With MACE-MPA-0+D3(BJ) (machine-learned potential), we obtain for CsLuS2O8 (C2/m) ((100) plane strained biaxially by +0.5%) a strain energy E_s of 0.163 meV/atom and a mean biaxial stress (tension positive) of 0.284 GPa.
With PET-MAD-S 1.6 (machine-learned potential), we obtain for Sc3AlN4 (I4/mmm) ((001) plane strained biaxially by +1%) an average volume per atom of 11 Å^3/atom.
Calculations on HgZnS2 (P3m1) with HSE06 yield a calculated E_g of 1.5 eV.
With PW91, we obtain for a sheet of MoS2 (+0.75% uniaxial strain along a shortest lattice vector) (remark: without LO-TO splitting) a highest phonon wavenumber at q = 0 (without LO–TO splitting) of 455 cm⁻¹.
Calculations on potassium trisulfide (Cmc21) ((001) plane strained biaxially by -1.5%) with r2SCAN+D3(BJ)-ATM (remark: without LO-TO splitting) yield a highest phonon wavenumber at q = 0 (without LO–TO splitting) of 466 cm⁻¹.
Calculations on LaMnSi2 (Cmcm) ((100) plane strained biaxially by +1.2%) with PBE yield a longest Mn bond length in the first coordination shell of 2.411 Å and an ε_zz (z normal to the (100) plane) of -0.978 %.
With HSEsol, we obtain for CsCl-type potassium iodide a calculated minimum direct energy gap of 4.464 eV. As measured, KI (B1 (NaCl-type), Fm-3m) has a band gap of 6.2 eV.
Calculations on Zn2PCl (P3m1) ((0001)-plane biaxial strain: -3.6%, cell clamped out of plane) with PBE+D3(BJ) yield a strain energy E_s of 28.17 meV/atom and a mean biaxial stress (tension positive) of -6.108 GPa.
With PET-OMat-S (machine-learned potential), we obtain for V5CN4 (I4/m) (remark: without LO-TO splitting) a highest phonon wavenumber at q = 0 (without LO–TO splitting) of 739 cm⁻¹.
Calculations on sodium niobate (P4mm) with SevenNet-0 (machine-learned potential) yield an E − E(Pm-3m) of -13.06 meV/atom.
Calculations on Fe6PdSn4 (R-3m) with PET-OMat-S (machine-learned potential) yield a stiffness matrix element C44 of 11.90 GPa.
With MACE-MPA-0 (machine-learned potential), we obtain for La2YLuO6 (Pm) (+3% uniaxial strain along [100]) an average volume per atom of 15 Å^3/atom.
Calculations on AlZr2NbO8 (I-4) (-3% uniaxial strain along [001]) with r2SCAN yield a calculated minimum direct energy gap of 3.422 eV.
With PBE+rVV10L, we obtain for CdI2-type MgI2 (P-3m1) a stiffness matrix element C33 of 15.79 GPa, a stiffness matrix element C44 of 3.73 GPa and a Poisson's ratio (Hill) of 0.259.
Calculations on Mn2CoNiGe2 (P-6m2) ((0001) plane strained biaxially by -1.5%) with PBEsol yield a total magnetic moment per atom of 0.9 Bohr magnetons per atom.
With GW (G0W0@PBE), we obtain for Sc2InGaS6 (Cm) a calculated E_g of 2.5 eV.